Computed values

Crystal, Space group, System, Functional, Remark, Result
PdV2S2Se4, "C2/m, #12", -, rVV10, -, density of states within about 0.2 eV of the Fermi level 0.294 states/eV per atom; shear modulus (Hill average) 18.10 GPa; Young's modulus (Hill average) 47.70 GPa; Poisson's ratio (Hill average) 0.318
Ag2H2F5, Immm, "(010) surface, 9.6 Å film", r2SCAN+SOC, -, density of states within about 0.2 eV of the Fermi level 0.565 states/eV per atom
Sc2NiAg, "P4/mmm, #123", -, DFT (LDA), -, density of states within about 0.2 eV of the Fermi level 0.763 states/eV per atom; mean Fermi velocity 4.643 10⁵ m/s
magnesium silicide (Mg2Si), "P-62m, #189", "(10-10) slab, film thickness 6.1 Å", DFT (LDA), doubtful, density of states within about 0.2 eV of the Fermi level 0.600 states/eV per atom
Fe2CoNi3, Cmmm, "(010) surface, 20.9 Å film", DFT-r2SCAN, -, density of states within about 0.2 eV of the Fermi level 0.627 states/eV per atom; spin polarisation near the Fermi level -53.50 %; largest spin moment on one atom 3.257 μB
thulium trihydride (TmH3), "P63/mmc, #194", -, PBEsol+SOC, -, "density of states within about 0.2 eV of the Fermi level 1.886 states/eV per atom; largest spin moment on one atom 1.468 μB; largest orbital moment on one atom, in size 2.524 μB"
Mg4ZrAg5, "P4/mmm, #123", "(110) slab, film thickness 8.9 Å", HSE12s, doubtful, density of states within about 0.2 eV of the Fermi level 0.528 states/eV per atom
Nb2RuAl3, "P63/mmc, #194", "(10-10) slab, film thickness 13.4 Å", DFT-r2SCAN, -, density of states within about 0.2 eV of the Fermi level 0.629 states/eV per atom
PtPd3Bi8, "R-3, #148", "(0001) slab, film thickness 7.8 Å", r2SCAN+SOC, doubtful, density of states within about 0.2 eV of the Fermi level 0.425 states/eV per atom
Hf2Zr3C2N3, "I4/mmm, #139", "(110) slab, film thickness 4.6 Å", DFT-r2SCAN, -, density of states within about 0.2 eV of the Fermi level 0.402 states/eV per atom
Mn4FePtNi4, "P4/m, #83", "(110) slab, film thickness 18.8 Å", DFT-r2SCAN, -, density of states within about 0.2 eV of the Fermi level 0.390 states/eV per atom; spin polarisation near the Fermi level -27.49 %; largest spin moment on one atom 4.203 μB
CrMnAl2, "P4mm, #99", "(110) slab, film thickness 10.2 Å", DFT-PBEsol, -, density of states within about 0.2 eV of the Fermi level 0.672 states/eV per atom
Ta4MoVC6, "C2/m, #12", "(110) slab, film thickness 8.8 Å", r2SCAN+rVV10, -, density of states within about 0.2 eV of the Fermi level 0.464 states/eV per atom
Cr2Rh3Zn, "P4/mmm, #123", "(110) slab, film thickness 8.5 Å", DFT-PBEsol, -, density of states within about 0.2 eV of the Fermi level 1.300 states/eV per atom; spin polarisation near the Fermi level 46.29 %; largest spin moment on one atom 2.739 μB
SrLaAu3, Cmcm, "(001) surface, 9.1 Å film", r2SCAN+rVV10, -, density of states within about 0.2 eV of the Fermi level 0.635 states/eV per atom
Mn2Fe3Al3, "Immm, #71", "(010) slab, film thickness 3.9 Å", DFT-r2SCAN, -, density of states within about 0.2 eV of the Fermi level 0.738 states/eV per atom; spin polarisation near the Fermi level 26.61 %; largest spin moment on one atom 2.613 μB
Cu2P, "Fm-3m, #225", "(111) slab, film thickness 12.5 Å", DFT-r2SCAN, -, density of states within about 0.2 eV of the Fermi level 0.429 states/eV per atom
NbIr8, "I4/mmm, #139", "(110) slab, film thickness 11.6 Å", HISS, -, density of states within about 0.2 eV of the Fermi level 0.742 states/eV per atom
La2Cu2Ga, "Immm, #71", "(100) slab, film thickness 6.4 Å", r2SCAN+SOC, -, density of states within about 0.2 eV of the Fermi level 0.747 states/eV per atom
Pt3Pd7, "C2/m, #12", "(100) slab, film thickness 6.9 Å", r2SCAN+SOC, doubtful, density of states within about 0.2 eV of the Fermi level 1.622 states/eV per atom
TaZn3, "P63/mmc, #194", "(0001) slab, film thickness 11.1 Å", DFT-r2SCAN, -, density of states within about 0.2 eV of the Fermi level 0.501 states/eV per atom
Zr5Cu2Al, I4/mmm, "(100) surface, 8.6 Å film", DFT-r2SCAN, -, density of states within about 0.2 eV of the Fermi level 1.057 states/eV per atom
TaNb2Mo3, Cmmm, -, HISS+SOC, -, density of states within about 0.2 eV of the Fermi level 0.619 states/eV per atom
Hf3Pt2NiAl3, "P-62m, #189", "(10-10) slab, film thickness 18.3 Å", HSEsol, doubtful, density of states within about 0.2 eV of the Fermi level 0.308 states/eV per atom
Sc3RhNi2, "P4/mmm, #123", "(110) slab, film thickness 8.9 Å", DFT-r2SCAN, -, density of states within about 0.2 eV of the Fermi level 0.569 states/eV per atom
Ba3Sr3Ca, "P63/m, #176", "(0001) slab, film thickness 13.7 Å", r2SCAN+SOC, -, density of states within about 0.2 eV of the Fermi level 1.554 states/eV per atom
LiNi2Si, "Fm-3m, #225", "(110) slab, film thickness 7.7 Å", DFT-HSE06, -, density of states within about 0.2 eV of the Fermi level 0.309 states/eV per atom
Nb2CSe2, "R-3m, #166", -, rev-vdW-DF2, -, density of states within about 0.2 eV of the Fermi level 0.219 states/eV per atom; shear modulus (Hill average) 37.13 GPa; Young's modulus (Hill average) 93.42 GPa; elastic constant C11 247.5 GPa; elastic constant C12 49.47 GPa; elastic constant C13 22.16 GPa
PdAu3In2, C2/m, "(100) surface, 17.8 Å film", DFT-PBEsol, -, density of states within about 0.2 eV of the Fermi level 0.330 states/eV per atom
Ru2AlSi, "P4/mmm, #123", "(110) slab, film thickness 8.3 Å", rVV10, doubtful, density of states within about 0.2 eV of the Fermi level 0.627 states/eV per atom
TaNbMnB4, "Imm2, #44", "(010) slab, film thickness 4.8 Å", DFT-PBEsol, -, density of states within about 0.2 eV of the Fermi level 0.695 states/eV per atom; spin polarisation near the Fermi level 3.32 %; largest spin moment on one atom 2.431 μB
Hf2Pd3In, "P-3m1, #164", "(10-10) slab, film thickness 12.0 Å", WC, -, density of states within about 0.2 eV of the Fermi level 0.686 states/eV per atom